First-principles data

According to r2SCAN, CaZn$_2$O$_3$ [P3m1, No. 156] has a density of 4.85 g/cm³, an energy above competing phases of 39 meV/atom, a cohesive energy of 4.38 eV/atom and a states at Fermi level of 0.06 per eV per atom. According to r2SCAN+rVV10, CuAuSe [Pnma, No. 62] has a density of 9.91 g/cm³, an energy above competing phases of 75 meV/atom, a cohesive energy of 3.60 eV/atom and a states at Fermi level of 0.03 per eV per atom. At the r2SCAN level, CsFeMoO$_5$ [Cmcm, No. 63] shows a density of 3.27 g/cm³, an energy above competing phases of 134 meV/atom and a cohesive energy of 5.09 eV/atom. According to r2SCAN+rVV10, CuPI$_5$ [P2$_1$, No. 4] has a density of 4.86 g/cm³, an energy above competing phases of 40 meV/atom, a cohesive energy of 2.21 eV/atom and a states at Fermi level of 0.59 per eV per atom. At the r2SCAN+rVV10 level, Co2NbTe6 [C2/m] shows a density of 7.20 g/cm³, an energy above competing phases of 46 meV/atom, a cohesive energy of 3.80 eV/atom and a states at Fermi level of 0.26 per eV per atom. At the r2SCAN+rVV10 level, PbGeTe2 [Fd-3m] shows a density of 7.39 g/cm³, an energy above competing phases of 47 meV/atom and a cohesive energy of 3.27 eV/atom. According to r2SCAN+rVV10, AgRuPO$_5$ [I4/mmm, No. 139] has a density of 6.11 g/cm³, an energy above competing phases of 205 meV/atom and a cohesive energy of 4.80 eV/atom. According to r2SCAN, RbRa$_4$B$_3$N$_6$ [Im$\bar{3}$m, No. 229] has a density of 6.42 g/cm³, an energy above competing phases of -3 meV/atom and a cohesive energy of 4.87 eV/atom. At the r2SCAN level, monteponite (CdO) shows a density of 8.18 g/cm³, an energy above competing phases of -339 meV/atom and a cohesive energy of 3.21 eV/atom. Measurements on CdO (Fm-3m) find a density of 8.15 g/cm³ (rock-salt) and a cohesive energy of 147.5 kcal/mol (atomization energy per formula unit). According to r2SCAN, Cu$_2$Au$_4$O$_3$ [C2, No. 5] has a density of 13.43 g/cm³, an energy above competing phases of 34 meV/atom, a cohesive energy of 3.69 eV/atom and a states at Fermi level of 0.26 per eV per atom. At the r2SCAN level, PdBi2 [I4/mmm] shows a density of 11.50 g/cm³, an energy above competing phases of 63 meV/atom, a cohesive energy of 3.04 eV/atom and a states at Fermi level of 0.43 per eV per atom. In the lab, it shows a density of 11.87 g/cm³ (β, X-ray density). At the r2SCAN level, InTi$_2$N$_3$ [P$\bar{3}$m1, No. 164] shows a density of 6.63 g/cm³, a cohesive energy of 5.49 eV/atom and a states at Fermi level of 0.296 per eV per atom. At the r2SCAN level, Zn$_3$InAlN$_4$ [Pna2$_1$, No. 33] shows a density of 5.99 g/cm³, an energy above competing phases of 33 meV/atom and a cohesive energy of 3.65 eV/atom. At the r2SCAN+D4 level, Ge$_2$As$_2$Te$_5$ [P$\bar{3}$m1, No. 164] shows a density of 6.02 g/cm³ and an energy above competing phases of 17 meV/atom. Measurements on it find a density of 6.3 g/cm³ (trigonal, X-ray density). At the r2SCAN+rVV10 level, La$_2$WO$_5$(O$_2$) [P$\bar{1}$, No. 2] shows a density of 7.19 g/cm³, an energy above competing phases of 57 meV/atom and a cohesive energy of 6.62 eV/atom. According to r2SCAN+rVV10, Mn$_3$CoP$_3$ [C2/m, No. 12] has a density of 5.94 g/cm³, an energy above competing phases of 41 meV/atom, a cohesive energy of 4.30 eV/atom and a states at Fermi level of 0.39 per eV per atom.